compound	case	functional	remark	result
•Si≡Si3 defect near the HfO2/Si(001) interface	0.7 Å into the Si from interface 2, the lower (001) face of Si against HfO2, total charge 0, reaction: Si-Cl + H2O → Si-OH + HCl	r2SCAN+rVV10	one path at one site in one model; an end point may not be fully relaxed; not checked against measurements	initial-state energy relative to the isolated neutral passivated site and gas-phase H2O 0.12 eV
a Ga dangling bond (backed by three N) near the interface of HfO2 on GaN(0001)	0.7 Å into the GaN from interface 1, the Ga face, (0001), of GaN against HfO2, total charge 0, reaction: Ga-H + H2O → Ga-OH + H2	r2SCAN+rVV10	one path at one site in one model; not checked against measurements	initial-state energy relative to the isolated neutral passivated site and gas-phase H2O -0.53 eV; transition-state energy relative to the isolated neutral passivated site and gas-phase H2O 0.75 eV; product-state energy referenced to the isolated neutral passivated defect and gaseous H2O -0.51 eV
Si DB with Si_2O backbonding near the HfSiO4/Si(001) interface	0.6 Å into the Si from interface 2, the lower (001) face of Si against HfSiO4, total charge 0, reaction: Si-F + H2O → Si-OH + HF	RPBE	one path at one site in one model; not checked against measurements	initial-state energy relative to the isolated neutral passivated site and gas-phase H2O 0.17 eV; transition-state energy relative to the isolated neutral passivated site and gas-phase H2O 1.88 eV; product-state energy referenced to the isolated neutral passivated defect and gaseous H2O 0.92 eV
threefold-coordinated Ge with two Si and one Ge neighbours and an unpaired dangling bond, near SiO2 on relaxed Si0.5Ge0.5(001)	0.9 Å into the Si0.5Ge0.5 from interface 1, total charge 0, reaction: Ge-H + H2O → Ge-OH + H2	HSE06	one path at one site in one model; not checked against measurements	initial-state energy relative to the isolated neutral passivated site and gas-phase H2O -0.12 eV; transition-state energy relative to the isolated neutral passivated site and gas-phase H2O 2.08 eV; product-state energy referenced to the isolated neutral passivated defect and gaseous H2O 1.19 eV
dangling bond of O3≡Si• type near the Si(001)/SiO2 interface	3.1 Å into the amorphous SiO2 from interface 1, total charge 0, reaction: Si-F + H2O → Si-OH + HF	HSE06	one path at one site in one model; not checked against measurements	initial-state energy relative to the isolated neutral passivated site and gas-phase H2O -0.16 eV; transition-state energy relative to the isolated neutral passivated site and gas-phase H2O 1.32 eV; product-state energy referenced to the isolated neutral passivated defect and gaseous H2O 0.23 eV
an As dangling bond (backed by two Ga) near the interface of Al2O3 on As-terminated GaAs(001)	0.7 Å into the GaAs from interface 1, the upper As-terminated (001) face of GaAs against Al2O3, total charge 0, reaction: among the atoms of As-H + H2O, a step that breaks As-H and O-H and forms As-As, Al-O and H-H	HISS	one path at one site in one model; not checked against measurements	initial-state energy relative to the isolated neutral passivated site and gas-phase H2O -0.42 eV; product-state energy referenced to the isolated neutral passivated defect and gaseous H2O -1.01 eV